Relaxed structures from a DFT study of W substituting for Al at the coincidence interface of RuAl(110) with Ta-terminated WC-type TaN(0001)

They can include metastable forms and reference structures, such as a clean host or a free molecule. Learned potentials proposed many of the starting structures, and made any amorphous part.

A periodic cell (Al71N60Ru72Ta80W), relaxed in r2SCAN with the first 64 atoms held:
284
Lattice="5.9655 8.4365 0 -11.931 8.4365 0 0.6049 -0.4314 24.0188" pbc="T T T"
Ru -0.198 3.877 0.05
Ru 2.674 3.873 0.046
Ru -9.371 7.977 0.029
Ru 2.785 8.096 0.05
Ru 5.657 8.091 0.046
Ru -6.388 12.195 0.029
Ru -3.021 3.96 0.136
Ru -6.536 7.944 0.085
Ru -0.039 8.178 0.136
Ru -3.553 12.163 0.085
Al -7.869 5.762 0.229
Al -4.887 9.981 0.229
Al 1.196 1.733 0.281
Al -4.742 5.963 0.293
Al 4.179 5.951 0.281
Al -1.648 6.105 0.28
Al -1.759 10.181 0.293
Al 1.334 10.323 0.28
Al -1.744 1.773 0.514
Al 1.239 5.992 0.514
Al -7.832 10.123 0.498
Al -4.849 14.341 0.498
N -7.121 5.087 20.329
N -4.138 9.305 20.329
N 0.288 2.91 20.411
N 2.993 4.179 20.408
N -2.124 4.574 20.388
N 0.577 5.854 20.417
N -4.454 6.329 20.361
N -9.497 6.762 20.38
N 3.271 7.128 20.411
N -1.829 7.568 20.38
N -6.803 8.029 20.374
N 5.976 8.397 20.408
N 0.858 8.792 20.388
N -9.223 9.69 20.395
N 3.56 10.072 20.417
N -1.472 10.547 20.361
N -6.514 10.981 20.38
N 1.154 11.786 20.38
N -3.82 12.247 20.374
N -6.24 13.908 20.395
Ta -5.48 4.962 21.841
Ta -7.744 6.663 21.811
Ta -5.074 7.925 21.828
Ta -2.498 9.18 21.841
Ta -4.761 10.881 21.811
Ta -2.091 12.143 21.828
Ta -0.699 1.495 21.908
Ta 2.005 2.802 21.868
Ta -3.192 3.158 21.86
Ta -0.463 4.375 21.855
Ta 2.284 5.713 21.908
Ta -2.798 6.119 21.855
Ta 4.987 7.02 21.868
Ta -0.21 7.376 21.86
Ta -10.173 8.265 21.854
Ta 2.52 8.593 21.855
Ta -7.499 9.578 21.879
Ta 0.185 10.337 21.855
Ta -7.19 12.484 21.854
Ta -4.517 13.796 21.879
Ru -2.602 7.623 24.012
Ru 0.381 11.841 24.012
Al -4.739 3.883 2.285
Ru -6.283 5.935 2.28
Ru -3.241 5.976 2.318
Al -10.757 8.02 2.333
Al -4.774 8.024 2.267
Al -1.755 8.101 2.288
Ru -6.262 10.118 2.335
Ru -3.3 10.153 2.281
Ru -0.26 10.193 2.318
Al -7.768 12.238 2.327
Al -1.797 12.242 2.261
Ru -3.281 14.338 2.335
Ru -0.245 1.74 2.409
Al -1.719 3.864 2.387
Al 1.21 3.88 2.353
Ru -0.288 5.992 2.383
Ru 2.739 5.958 2.409
Al -7.817 8.032 2.359
Al 1.263 8.082 2.391
Al 4.193 8.099 2.356
Ru -9.307 10.165 2.389
Ru 2.694 10.208 2.383
Al -4.834 12.25 2.361
Ru -6.325 14.383 2.389
Ru 2.701 3.846 4.447
Ru -3.27 3.856 4.443
Al -7.751 5.936 4.446
Al -4.769 5.945 4.428
Ru -9.263 8.047 4.433
Ru -6.251 8.041 4.406
Ru -3.271 8.055 4.409
Al -4.767 10.153 4.446
Al -1.786 10.162 4.431
Ru -6.279 12.265 4.435
Ru -3.269 12.26 4.409
Ru -0.297 12.274 4.399
Al 1.195 1.744 4.533
Al -1.777 1.75 4.514
Ru -0.285 3.863 4.474
Al -1.78 5.964 4.504
Al 1.209 5.968 4.51
Al 4.177 5.965 4.537
Ru -0.286 8.071 4.453
Ru 2.695 8.083 4.481
Ru 5.675 8.067 4.459
Al -7.751 10.151 4.459
Al 1.199 10.183 4.5
Al -4.77 14.371 4.461
Al -4.786 3.83 6.519
Al 1.224 3.857 6.538
Ru -6.268 5.933 6.549
Al -7.75 8.049 6.48
Al -4.769 8.044 6.522
Al -1.785 8.047 6.549
Al -4.768 12.268 6.49
Al -1.784 12.262 6.527
Ru -0.29 1.766 6.621
Al -1.79 3.855 6.582
Ru -3.29 5.933 6.587
Ru -0.282 5.954 6.63
Ru 2.688 5.976 6.62
Al -10.725 8.075 6.551
Al 1.195 8.074 6.607
Al 4.184 8.078 6.569
Ru -9.216 10.179 6.578
Ru -6.259 10.159 6.561
Ru -3.284 10.15 6.551
Ru -0.305 10.157 6.587
Ru 2.689 10.192 6.628
Al -7.744 12.294 6.555
Ru -6.235 14.4 6.582
Ru -3.274 14.374 6.561
Al -4.842 5.935 8.636
Ru -9.18 8.053 8.621
Ru -6.324 8.056 8.614
Al -1.853 10.147 8.644
Ru -6.209 12.277 8.632
Ru -3.329 12.267 8.624
Al -1.756 1.746 8.72
Al 1.271 1.743 8.652
Ru -0.276 3.891 8.734
Ru 2.675 3.882 8.676
Al -7.755 5.902 8.671
Al -1.808 5.96 8.708
Al 4.248 5.969 8.661
Ru -3.29 8.021 8.671
Ru 2.719 8.094 8.738
Ru 5.688 8.093 8.675
Al -4.783 10.135 8.669
Al 1.18 10.132 8.743
Al -7.736 10.21 8.686
Ru -0.276 12.228 8.673
Al -4.742 14.414 8.684
Ru -3.285 3.828 8.756
Al 1.231 6.011 8.757
Ru -0.317 8.056 8.755
Al -4.864 8.044 10.507
Al -10.664 8.072 10.524
Al -1.852 12.237 10.512
Al -7.712 12.32 10.53
Al -7.74 8.061 10.741
Al 1.22 8.093 10.749
Al -4.756 12.279 10.741
Al -4.878 3.656 10.801
W -1.754 3.865 10.785
Al 1.327 4.008 10.787
Al -1.913 7.9 10.781
Al 4.322 8.196 10.764
Ru -0.056 1.846 10.887
Ru -3.539 5.863 10.893
Ru 2.94 6.075 10.913
Ru -0.572 10.069 10.928
Ru -6.363 5.868 10.987
Ru -0.259 5.966 11
Ru -3.404 10.088 10.989
Ru -9.163 10.2 10.988
Ru -6.276 10.207 10.979
Ru 2.786 10.172 11.009
Ru -6.159 14.416 10.992
Ru -3.273 14.408 10.977
Ta -5.106 7.893 13.144
Ta -10.248 8.254 13.149
Ta -2.129 12.111 13.149
Ta -0.809 1.479 13.199
Ta 1.933 2.693 13.214
Ta -3.107 3.272 13.243
Ta -0.409 4.42 13.241
Ta -5.369 4.971 13.228
Ta 2.188 5.69 13.21
Ta -2.664 6.207 13.194
Ta -7.785 6.588 13.181
Ta 4.907 6.912 13.212
Ta -0.109 7.472 13.212
Ta 2.568 8.646 13.21
Ta -2.374 9.189 13.224
Ta -7.542 9.56 13.177
Ta 0.303 10.439 13.21
Ta -4.804 10.806 13.182
Ta -7.262 12.472 13.153
Ta -4.558 13.78 13.177
N -7.111 5.079 14.649
N -4.416 6.337 14.649
N -6.833 8.014 14.636
N 5.944 8.39 14.646
N -4.125 9.297 14.646
N -9.255 9.668 14.648
N -6.55 10.938 14.638
N -3.852 12.232 14.638
N -6.273 13.886 14.648
N -3.567 15.158 14.637
N 0.259 2.878 14.682
N -4.746 3.389 14.722
N 2.966 4.168 14.654
N -2.071 4.618 14.697
N 0.559 5.87 14.689
N 3.246 7.1 14.681
N -1.757 7.6 14.706
N 0.912 8.845 14.693
N 3.537 10.088 14.688
N -1.435 10.555 14.656
Ta -0.707 1.5 16.098
Ta 1.981 2.774 16.09
Ta -3.073 3.215 16.112
Ta -0.398 4.46 16.109
Ta -5.445 4.925 16.09
Ta 2.278 5.719 16.1
Ta -2.763 6.181 16.092
Ta -7.837 6.609 16.064
Ta 4.963 6.994 16.088
Ta -0.089 7.433 16.102
Ta -5.143 7.88 16.052
Ta -10.244 8.265 16.062
Ta 2.583 8.679 16.102
Ta -2.462 9.141 16.086
Ta -7.547 9.545 16.069
Ta 0.219 10.4 16.096
Ta -4.853 10.826 16.064
Ta -2.162 12.098 16.056
Ta -7.259 12.483 16.064
Ta -4.564 13.764 16.069
N 0.294 2.908 17.543
N 2.986 4.185 17.534
N -2.085 4.612 17.541
N -7.142 5.061 17.505
N 0.597 5.867 17.545
N -4.457 6.329 17.515
N 3.277 7.128 17.541
N -1.78 7.577 17.53
N -6.838 8.017 17.505
N 5.968 8.404 17.532
N 0.898 8.829 17.539
N -4.159 9.278 17.503
N -9.237 9.676 17.521
N 3.58 10.084 17.545
N -1.475 10.546 17.515
N -6.552 10.955 17.511
N 1.201 11.796 17.535
N -3.856 12.236 17.505
N -6.254 13.895 17.521
N -3.569 15.174 17.51
Ta -7.832 6.616 18.939
Ta -5.145 7.881 18.942
Ta -4.849 10.834 18.939
Ta -2.163 12.099 18.943
Ta -0.701 1.505 18.997
Ta 1.992 2.781 18.977
Ta -3.089 3.193 18.98
Ta -0.405 4.459 18.985
Ta -5.452 4.919 18.955
Ta 2.282 5.723 18.997
Ta -2.78 6.162 18.967
Ta 4.975 6.999 18.976
Ta -0.106 7.412 18.978
Ta -10.228 8.283 18.964
Ta 2.577 8.677 18.983
Ta -2.469 9.137 18.953
Ta -7.534 9.562 18.968
Ta 0.202 10.38 18.968
Ta -7.246 12.501 18.964
Ta -4.552 13.78 18.968

A slab (Al71N60Ru72Ta80W), relaxed in r2SCAN with the first 64 atoms held:
284
Lattice="5.9655 8.4365 0 -11.931 8.4365 0 0 0 34.61" pbc="T T F"
N -7.121 5.087 13.635
N -4.138 9.305 13.635
N 0.288 2.91 13.717
N -2.124 4.574 13.695
N 0.577 5.854 13.723
N -4.454 6.329 13.667
N -9.497 6.762 13.686
N 3.271 7.128 13.717
N -1.829 7.568 13.686
N -6.803 8.029 13.68
N 0.858 8.792 13.695
N -9.223 9.69 13.701
N 3.56 10.072 13.723
N -1.472 10.547 13.667
N -6.514 10.981 13.686
N 1.154 11.786 13.686
N -3.82 12.247 13.68
N -8.938 12.615 13.714
N -6.24 13.908 13.701
N -5.955 16.833 13.714
Ta -5.48 4.962 15.148
Ta -7.744 6.663 15.117
Ta -5.074 7.925 15.134
Ta -2.498 9.18 15.148
Ta -4.761 10.881 15.117
Ta -2.091 12.143 15.134
Ta -0.699 1.495 15.214
Ta -3.192 3.158 15.166
Ta -0.463 4.375 15.161
Ta 2.284 5.713 15.214
Ta -2.798 6.119 15.161
Ta -0.21 7.376 15.166
Ta -10.173 8.265 15.16
Ta 2.52 8.593 15.161
Ta -7.499 9.578 15.185
Ta 0.185 10.337 15.161
Ta -9.926 11.238 15.174
Ta -7.19 12.484 15.16
Ta -4.517 13.796 15.185
Ta -6.944 15.456 15.174
Ru -2.602 7.623 17.318
Ru 0.381 11.841 17.318
Ru 0.407 3.446 17.375
Ru -8.766 7.546 17.354
Ru -5.931 7.513 17.41
Ru 3.39 7.664 17.375
Ru -2.948 11.731 17.41
Ru -5.783 11.764 17.354
Ru -8.652 11.877 17.371
Ru -5.669 16.095 17.371
Ru -2.416 3.528 17.461
Ru 0.566 7.746 17.461
Al -7.264 5.331 17.554
Al -4.137 5.532 17.618
Al -1.043 5.674 17.604
Al -4.282 9.549 17.554
Al -10.13 9.738 17.606
Al -1.155 9.75 17.618
Al 1.939 9.892 17.604
Al -7.148 13.956 17.606
Al -1.139 1.342 17.839
Al 1.844 5.56 17.839
Al -7.227 9.692 17.823
Al -4.244 13.91 17.823
Ta -0.691 1.522 6.522
Ta -3.074 3.207 6.514
Ta -0.391 4.473 6.52
Ta -5.459 4.899 6.502
Ta 2.291 5.741 6.522
Ta -2.775 6.161 6.507
Ta -7.848 6.593 6.502
Ta -0.091 7.425 6.514
Ta -5.162 7.855 6.5
Ta -10.237 8.279 6.515
Ta 2.591 8.691 6.52
Ta -2.476 9.117 6.502
Ta -7.552 9.546 6.509
Ta 0.208 10.379 6.507
Ta -4.865 10.811 6.502
Ta -9.939 11.228 6.52
Ta -2.179 12.074 6.5
Ta -7.254 12.497 6.515
Ta -4.569 13.764 6.509
Ta -6.956 15.446 6.52
N 0.303 2.928 7.991
N -2.081 4.614 7.983
N 0.602 5.879 7.989
N -4.464 6.308 7.97
N 3.286 7.146 7.991
N -1.781 7.57 7.975
N -6.851 8.002 7.971
N 0.902 8.832 7.983
N -4.166 9.265 7.968
N -9.24 9.685 7.984
N 3.585 10.097 7.989
N -1.481 10.527 7.97
N -6.555 10.953 7.977
N 1.202 11.788 7.975
N -3.868 12.22 7.971
N -8.943 12.634 7.989
N -1.183 13.483 7.968
N -6.258 13.903 7.984
N -3.572 15.171 7.977
N -5.961 16.852 7.989
Ta -0.691 1.524 9.4
Ta -3.075 3.209 9.39
Ta -0.392 4.474 9.396
Ta -5.456 4.905 9.374
Ta 2.292 5.742 9.4
Ta -2.774 6.166 9.381
Ta -7.841 6.6 9.374
Ta -0.092 7.428 9.39
Ta -5.157 7.863 9.371
Ta -10.232 8.282 9.391
Ta 2.59 8.692 9.396
Ta -2.473 9.124 9.373
Ta -7.545 9.551 9.384
Ta 0.209 10.384 9.381
Ta -4.859 10.818 9.374
Ta -9.936 11.23 9.397
Ta -2.174 12.081 9.371
Ta -7.249 12.5 9.391
Ta -4.562 13.769 9.384
Ta -6.953 15.448 9.397
N 0.299 2.922 10.847
N -2.086 4.61 10.834
N -7.143 5.055 10.811
N 0.6 5.873 10.843
N -4.462 6.313 10.817
N 3.282 7.14 10.847
N -1.784 7.57 10.825
N -6.844 8.014 10.819
N 0.896 8.828 10.834
N -4.16 9.273 10.811
N -9.232 9.688 10.838
N 3.583 10.091 10.843
N -1.479 10.532 10.817
N -6.551 10.957 10.827
N 1.199 11.788 10.825
N -3.861 12.232 10.819
N -8.943 12.635 10.845
N -6.249 13.906 10.838
N -3.568 15.175 10.827
N -5.96 16.853 10.845
Ta -7.831 6.614 12.25
Ta -4.848 10.832 12.25
Ta -0.7 1.511 12.303
Ta -3.09 3.194 12.278
Ta -0.406 4.463 12.286
Ta -5.453 4.913 12.256
Ta 2.282 5.729 12.303
Ta -2.781 6.159 12.267
Ta -0.107 7.413 12.278
Ta -5.145 7.876 12.25
Ta -10.227 8.287 12.277
Ta 2.577 8.681 12.286
Ta -2.47 9.131 12.256
Ta -7.533 9.563 12.28
Ta 0.201 10.377 12.267
Ta -9.938 11.224 12.286
Ta -2.162 12.094 12.25
Ta -7.244 12.506 12.277
Ta -4.55 13.781 12.28
Ta -6.955 15.442 12.286
Al -4.138 3.448 19.611
Ru -5.681 5.504 19.606
Ru -2.642 5.541 19.637
Al -4.177 7.592 19.6
Al -1.156 7.665 19.611
Ru -2.699 9.721 19.607
Ru 0.337 9.76 19.632
Al -1.194 11.811 19.599
Ru 0.36 1.297 19.727
Al -1.114 3.428 19.72
Al 1.816 3.439 19.682
Ru 3.344 5.516 19.732
Ru 0.317 5.552 19.704
Al -10.145 7.583 19.672
Al -7.214 7.594 19.697
Al 1.869 7.645 19.716
Al 4.799 7.657 19.684
Ru -8.696 9.725 19.712
Ru -5.662 9.682 19.665
Ru 3.3 9.772 19.701
Al -7.162 11.802 19.672
Al -4.231 11.814 19.697
Ru -5.716 13.945 19.716
Ru -2.68 13.9 19.665
Al -4.163 5.514 21.745
Ru -2.669 7.625 21.74
Al -1.183 9.735 21.744
Ru 0.313 11.845 21.739
Al -1.166 1.307 21.81
Ru -2.676 3.408 21.777
Ru 0.326 3.413 21.808
Al -7.144 5.499 21.774
Al -1.187 5.52 21.803
Al 1.816 5.526 21.82
Ru -8.65 7.603 21.788
Ru -5.656 7.608 21.76
Ru 0.308 7.63 21.772
Ru 3.304 7.643 21.808
Al -10.121 9.73 21.839
Al -7.154 9.714 21.796
Al -4.161 9.717 21.778
Al 1.784 9.741 21.785
Ru -8.635 11.837 21.796
Ru -5.669 11.824 21.79
Ru -2.674 11.827 21.76
Al -4.174 13.934 21.796
Ru -5.651 16.058 21.8
Al -7.149 13.95 21.857
Ru 0.308 1.295 23.932
Al -4.173 3.403 23.873
Al -1.184 3.414 23.89
Al 1.811 3.405 23.91
Ru -5.651 5.512 23.883
Ru -2.685 5.509 23.901
Ru 0.311 5.513 23.918
Ru 3.29 5.519 23.939
Al -10.128 7.614 23.905
Al -7.149 7.612 23.881
Al -4.159 7.621 23.863
Al -1.187 7.618 23.873
Al 1.796 7.625 23.892
Al 4.793 7.614 23.905
Ru -8.638 9.723 23.924
Ru -5.658 9.72 23.898
Ru -2.666 9.728 23.885
Ru 0.307 9.73 23.893
Ru 3.294 9.735 23.912
Al -7.149 11.837 23.906
Al -4.163 11.828 23.882
Al -1.174 11.837 23.862
Ru -5.646 13.943 23.931
Ru -2.672 13.936 23.896
Ru -2.679 3.418 26.004
Ru 0.302 3.412 26.017
Al -7.145 5.507 25.994
Al -4.189 5.533 25.998
Al -1.186 5.524 26.01
Al 1.796 5.511 26.03
Ru -8.636 7.61 25.991
Ru -5.659 7.623 25.977
Ru -2.678 7.622 25.976
Ru 0.309 7.621 25.985
Ru 3.296 7.613 26.014
Al -10.107 9.726 26.038
Al -7.143 9.729 26.013
Al -4.162 9.725 25.989
Al -1.183 9.722 25.995
Al 1.778 9.73 26.015
Ru -8.64 11.838 26.004
Ru -5.648 11.828 25.994
Ru -2.663 11.823 25.978
Ru 0.31 11.84 25.973
Al -7.141 13.932 26.032
Al -4.137 13.919 26.015
Ru -5.652 16.04 26.022
W -1.185 1.294 26.084
Ru 0.33 1.293 28.14
Al -4.204 3.395 28.081
Al -1.194 3.399 28.147
Al 1.829 3.407 28.1
Ru -5.666 5.509 28.094
Ru -2.692 5.49 28.088
Ru 0.3 5.489 28.107
Ru 3.294 5.528 28.113
Al -10.09 7.621 28.096
Al -7.138 7.621 28.073
Al -4.167 7.607 28.066
Al -1.195 7.597 28.066
Al 1.766 7.607 28.089
Ru -8.608 9.732 28.113
Ru -5.64 9.727 28.096
Ru -2.681 9.721 28.087
Ru 0.282 9.717 28.095
Ru 3.262 9.725 28.132
Al -4.153 11.845 28.073
Al -1.182 11.83 28.067
Al -7.133 11.855 28.082
Ru -2.654 13.939 28.102
Ru -5.635 13.961 28.107
Al 4.788 7.616 28.152

A slab (Al71N60Ru72Ta80W), relaxed in r2SCAN with the first 64 atoms held:
284
Lattice="5.9655 8.4365 0 -11.931 8.4365 0 0 0 34.61" pbc="T T F"
N -7.121 5.087 13.635
N -4.138 9.305 13.635
N 0.288 2.91 13.717
N -2.124 4.574 13.695
N 0.577 5.854 13.723
N -4.454 6.329 13.667
N -9.497 6.762 13.686
N 3.271 7.128 13.717
N -1.829 7.568 13.686
N -6.803 8.029 13.68
N 0.858 8.792 13.695
N -9.223 9.69 13.701
N 3.56 10.072 13.723
N -1.472 10.547 13.667
N -6.514 10.981 13.686
N 1.154 11.786 13.686
N -3.82 12.247 13.68
N -8.938 12.615 13.714
N -6.24 13.908 13.701
N -5.955 16.833 13.714
Ta -5.48 4.962 15.148
Ta -7.744 6.663 15.117
Ta -5.074 7.925 15.134
Ta -2.498 9.18 15.148
Ta -4.761 10.881 15.117
Ta -2.091 12.143 15.134
Ta -0.699 1.495 15.214
Ta -3.192 3.158 15.166
Ta -0.463 4.375 15.161
Ta 2.284 5.713 15.214
Ta -2.798 6.119 15.161
Ta -0.21 7.376 15.166
Ta -10.173 8.265 15.16
Ta 2.52 8.593 15.161
Ta -7.499 9.578 15.185
Ta 0.185 10.337 15.161
Ta -9.926 11.238 15.174
Ta -7.19 12.484 15.16
Ta -4.517 13.796 15.185
Ta -6.944 15.456 15.174
Ru -2.602 7.623 17.318
Ru 0.381 11.841 17.318
Ru 0.407 3.446 17.375
Ru -8.766 7.546 17.354
Ru -5.931 7.513 17.41
Ru 3.39 7.664 17.375
Ru -2.948 11.731 17.41
Ru -5.783 11.764 17.354
Ru -8.652 11.877 17.371
Ru -5.669 16.095 17.371
Ru -2.416 3.528 17.461
Ru 0.566 7.746 17.461
Al -7.264 5.331 17.554
Al -4.137 5.532 17.618
Al -1.043 5.674 17.604
Al -4.282 9.549 17.554
Al -10.13 9.738 17.606
Al -1.155 9.75 17.618
Al 1.939 9.892 17.604
Al -7.148 13.956 17.606
Al -1.139 1.342 17.839
Al 1.844 5.56 17.839
Al -7.227 9.692 17.823
Al -4.244 13.91 17.823
Ta -0.691 1.522 6.522
Ta -3.074 3.207 6.514
Ta -0.391 4.473 6.52
Ta -5.459 4.899 6.502
Ta 2.291 5.741 6.522
Ta -2.775 6.161 6.508
Ta -7.848 6.593 6.503
Ta -0.091 7.425 6.514
Ta -5.162 7.856 6.5
Ta -10.237 8.279 6.515
Ta 2.591 8.691 6.52
Ta -2.476 9.117 6.502
Ta -7.552 9.546 6.509
Ta 0.208 10.379 6.508
Ta -4.865 10.811 6.503
Ta -9.939 11.228 6.521
Ta -2.179 12.074 6.5
Ta -7.254 12.497 6.515
Ta -4.569 13.764 6.509
Ta -6.956 15.446 6.521
N 0.303 2.928 7.991
N -2.081 4.614 7.983
N 0.602 5.879 7.989
N -4.464 6.308 7.97
N 3.285 7.146 7.991
N -1.781 7.57 7.976
N -6.851 8.002 7.971
N 0.902 8.832 7.983
N -4.166 9.265 7.968
N -9.241 9.685 7.984
N 3.585 10.097 7.989
N -1.481 10.527 7.97
N -6.555 10.953 7.977
N 1.202 11.788 7.976
N -3.868 12.22 7.971
N -8.944 12.634 7.989
N -1.183 13.483 7.968
N -6.258 13.903 7.984
N -3.572 15.171 7.977
N -5.961 16.852 7.989
Ta -0.691 1.524 9.401
Ta -3.075 3.209 9.39
Ta -0.392 4.474 9.397
Ta -5.456 4.905 9.374
Ta 2.292 5.742 9.401
Ta -2.774 6.166 9.381
Ta -7.841 6.6 9.374
Ta -0.092 7.428 9.39
Ta -5.157 7.863 9.372
Ta -10.232 8.282 9.391
Ta 2.59 8.692 9.397
Ta -2.473 9.124 9.374
Ta -7.545 9.551 9.384
Ta 0.209 10.384 9.381
Ta -4.859 10.818 9.374
Ta -9.936 11.23 9.397
Ta -2.174 12.081 9.372
Ta -7.249 12.5 9.391
Ta -4.562 13.769 9.384
Ta -6.953 15.448 9.397
N 0.299 2.922 10.847
N -2.087 4.61 10.835
N -7.143 5.055 10.812
N 0.6 5.873 10.844
N -4.462 6.313 10.817
N 3.282 7.14 10.847
N -1.784 7.57 10.825
N -6.844 8.014 10.819
N 0.896 8.828 10.835
N -4.16 9.273 10.812
N -9.232 9.688 10.838
N 3.583 10.091 10.844
N -1.479 10.532 10.817
N -6.551 10.957 10.828
N 1.199 11.788 10.825
N -3.861 12.232 10.819
N -8.943 12.635 10.845
N -6.249 13.906 10.838
N -3.568 15.175 10.828
N -5.96 16.853 10.845
Ta -7.831 6.614 12.25
Ta -4.848 10.832 12.25
Ta -0.7 1.511 12.303
Ta -3.09 3.194 12.278
Ta -0.406 4.463 12.286
Ta -5.453 4.913 12.256
Ta 2.282 5.729 12.303
Ta -2.781 6.159 12.267
Ta -0.107 7.413 12.278
Ta -5.145 7.876 12.25
Ta -10.227 8.287 12.277
Ta 2.577 8.681 12.286
Ta -2.47 9.131 12.256
Ta -7.533 9.563 12.28
Ta 0.201 10.377 12.267
Ta -9.938 11.224 12.286
Ta -2.162 12.094 12.25
Ta -7.244 12.506 12.277
Ta -4.55 13.781 12.28
Ta -6.955 15.442 12.286
Al -4.137 3.457 19.609
Ru -5.68 5.513 19.606
Ru -2.642 5.553 19.636
Al -4.176 7.601 19.602
Al -1.155 7.675 19.612
Ru -2.699 9.731 19.606
Ru 0.341 9.77 19.635
Al -1.194 11.819 19.598
Ru 0.363 1.308 19.729
Al -1.111 3.438 19.712
Al 1.822 3.448 19.677
Ru 3.346 5.526 19.73
Ru 0.319 5.565 19.703
Al -10.143 7.593 19.671
Al -7.212 7.605 19.699
Al 1.87 7.657 19.715
Al 4.799 7.667 19.681
Ru -8.696 9.736 19.717
Ru -5.662 9.691 19.665
Ru 3.301 9.782 19.702
Al -7.16 11.811 19.673
Al -4.236 11.822 19.694
Ru -2.679 13.91 19.665
Ru -5.716 13.953 19.716
Al -4.165 5.532 21.749
Ru -2.668 7.641 21.74
Al -1.185 9.751 21.744
Ru 0.314 11.861 21.735
Al -1.163 1.326 21.813
Ru -2.67 3.433 21.766
Ru 0.336 3.437 21.794
Al -7.144 5.515 21.774
Al -1.182 5.542 21.8
Al 1.821 5.547 21.815
Ru -8.649 7.622 21.79
Ru -5.656 7.624 21.763
Ru 0.311 7.652 21.771
Ru 3.31 7.656 21.803
Al -7.151 9.73 21.798
Al -4.164 9.731 21.776
Al 1.798 9.76 21.804
Ru -5.668 11.839 21.794
Ru -2.682 11.843 21.752
Ru -8.633 11.852 21.8
Al -4.172 13.95 21.794
Ru -5.652 16.07 21.796
Al -10.127 9.745 21.853
Al -7.149 13.965 21.858
Al -1.202 11.859 23.834
Ru 0.313 1.316 23.927
Al -4.169 3.426 23.857
Al -1.152 3.437 23.861
Al 1.807 3.426 23.916
Ru -5.656 5.521 23.891
Ru -2.674 5.525 23.898
Ru 0.323 5.548 23.909
Ru 3.289 5.539 23.938
Al -10.13 7.641 23.904
Al -7.14 7.632 23.886
Al -4.16 7.635 23.864
Al -1.185 7.643 23.875
Al 4.789 7.646 23.911
Al 1.805 7.661 23.89
Ru -8.628 9.747 23.928
Ru -5.652 9.744 23.906
Ru -2.675 9.745 23.885
Ru 0.297 9.765 23.897
Ru 3.304 9.774 23.914
Al -7.147 11.859 23.912
Al -4.158 11.853 23.891
Ru -5.647 13.965 23.927
Ru -2.676 13.966 23.895
Al -1.169 1.31 26.012
Ru -2.675 3.431 26.002
Ru 0.289 3.429 26.004
Al -7.157 5.545 25.986
Al -1.166 5.545 25.996
Al 1.791 5.535 26.036
Al -4.167 5.562 25.975
Ru -8.634 7.649 25.993
Ru -5.65 7.642 25.99
Ru -2.675 7.639 25.984
Ru 3.292 7.65 26.008
Ru 0.31 7.657 25.994
Al -1.198 9.748 25.989
Al 1.803 9.732 25.979
Al -10.134 9.76 26.029
Al -7.138 9.758 26.025
Al -4.153 9.758 26.01
Ru -8.638 11.863 26.008
Ru -5.646 11.862 25.997
Ru -2.646 11.862 25.986
Ru 0.31 11.864 25.993
Al -7.143 13.97 26.034
Al -4.147 13.967 26.018
Ru -5.649 16.076 26.003
W -4.167 3.428 28.007
Ru 0.29 1.316 28.12
Al -1.161 3.43 28.144
Al 1.79 3.436 28.089
Ru -5.659 5.504 28.096
Ru -2.677 5.5 28.1
Ru 0.285 5.546 28.12
Ru 3.289 5.538 28.122
Al -4.16 7.643 28.078
Al -1.185 7.646 28.077
Al 1.796 7.649 28.088
Al 4.801 7.618 28.089
Al -10.122 7.651 28.086
Al -7.154 7.678 28.077
Ru -2.65 9.749 28.105
Ru -8.644 9.767 28.114
Ru -5.639 9.756 28.109
Ru 0.31 9.797 28.099
Ru 3.293 9.792 28.11
Al -7.138 11.868 28.089
Al -4.143 11.859 28.075
Al -1.203 11.865 28.133
Ru -5.63 13.964 28.114
Ru -2.644 13.98 28.106
